According to DFT (r2SCAN), a (1 1 0)-oriented Ni2Ge3O8 surface (C2/m, no. 12) (4.9-Å-thick slab) has an E_surf of 1.39 J m⁻². At the PET-OMat-S (machine-learned potential) level, a (0 1 0)-oriented Bi2Ti surface (Fddd, no. 70) (10.1-Å-thick slab) shows an E_surf of 0.58 J m⁻². According to hybrid DFT (HSE06), a (10-10)-oriented Na3Ba3As2Bi surface (P-62m, no. 189) (7.1-Å-thick slab) has an E_surf of 0.53 J m⁻². According to hybrid DFT (HSE06), the (110) surface of CoNi4 (I4/m) (11.6 Å film) (remark: doubtful: it includes the strain energy of another functional's geometry) has an E_surf of 1.97 J m⁻². At the hybrid DFT (HSE06) level, the (11-20) surface of Ca2TeCl2 (P-3m1) (9.0 Å film) (remark: doubtful: it includes the strain energy of another functional's geometry) shows an E_surf of 0.42 J m⁻². According to DFT (LDA), a (0 0 1)-oriented PtS2 surface (Fd-3m, no. 227) (10.0-Å-thick slab) (remark: doubtful: it includes the strain energy of another functional's geometry) has an E_surf of 0.98 J m⁻². At the vdW-DF-C09 level, the (10-10) surface of LaAg3Zn2 (P63/mmc) (7.9 Å film) (remark: doubtful: it includes the strain energy of another functional's geometry) shows an E_surf of 1.54 J m⁻². At the SevenNet-0 (machine-learned potential) level, a (1 1 0)-oriented AuBa2Sb surface (Fm-3m, no. 225) (11.5-Å-thick slab) shows an E_surf of 0.32 J m⁻². At the hybrid DFT (HSE06) level, a (1 0 0)-oriented MoYO3 surface (Pnma, no. 62) (8.8-Å-thick slab) (remark: not the ground state) shows an E_surf of 1.48 J m⁻². According to HISS, a (0 1 0)-oriented TcP3 surface (Pnma, no. 62) (7.7-Å-thick slab) (remark: doubtful: it includes the strain energy of another functional's geometry) has an E_surf of 1.88 J m⁻². At the hybrid DFT (HSE06) level, the (11-20) surface of In2Al3P3Sb2 (R3m) (4.2 Å film) (remark: doubtful: it includes the strain energy of another functional's geometry) shows an E_surf of 0.44 J m⁻². At the DFT (r2SCAN) level, a (11-20)-oriented SnCu2P2 surface (P-3m1, no. 164) (7.6-Å-thick slab) shows an E_surf of 0.69 J m⁻². According to HSE12, the (100) surface of Ag2Zn8Ga (C2/m) (20.1 Å film) (remark: doubtful: it includes the strain energy of another functional's geometry) has an E_surf of 0.96 J m⁻². According to DFT-PBEsol, a (1 0 0)-oriented CuRbCl3 surface (I4/mcm, no. 140) (10.5-Å-thick slab) has an E_surf of 0.13 J m⁻². According to PET-MAD-S 1.6 (machine-learned potential), a (10-10)-oriented Cu6TaTi2 surface (P6/mmm, no. 191) (12.6-Å-thick slab) has an E_surf of 2.13 J m⁻². At the DFT (r2SCAN) level, a (10-10)-oriented Hf3Sc2N4 surface (P-3m1, no. 164) (11.0-Å-thick slab) shows an E_surf of 2.80 J m⁻². According to LAK, a (1 1 0)-oriented half-Heusler PdZrGe surface (8.6-Å-thick slab) (remark: doubtful: it includes the strain energy of another functional's geometry) has an E_surf of 1.76 J m⁻². At the DFT (r2SCAN) level, a (0 1 0)-oriented InSc2Y3N6 surface (Cmmm, no. 65) (7.1-Å-thick slab) shows an E_surf of 1.17 J m⁻². According to hybrid DFT (HSE06), a (1 1 0)-oriented Pd4Pt5Ru surface (P4/mmm, no. 123) (5.8-Å-thick slab) (remark: doubtful: it includes the strain energy of another functional's geometry) has an E_surf of 1.92 J m⁻². According to DFT (r2SCAN), a (1 1 0)-oriented CuY2Te surface (Cmcm, no. 63) (7.9-Å-thick slab) has an E_surf of 1.09 J m⁻². According to DFT (LDA), a (1 1 0)-oriented GaIr4Sc5 surface (P4/mmm, no. 123) (9.1-Å-thick slab) (remark: doubtful: it includes the strain energy of another functional's geometry) has an E_surf of 2.05 J m⁻². According to DFT (r2SCAN), a (1 0 0)-oriented Ir2Mo surface (Pnma, no. 62) (7.1-Å-thick slab) has an E_surf of 3.12 J m⁻². At the MACE-MPA-0 (machine-learned potential) level, a (10-11)-oriented Co6LiGe6 surface (P6/mmm, no. 191) (11.2-Å-thick slab) shows an E_surf of 1.46 J m⁻². At the hybrid DFT (HSE06) level, a (10-10)-oriented InPd4Sc2Y surface (R-3m, no. 166) (4.0-Å-thick slab) (remark: doubtful: it includes the strain energy of another functional's geometry) shows an E_surf of 1.30 J m⁻².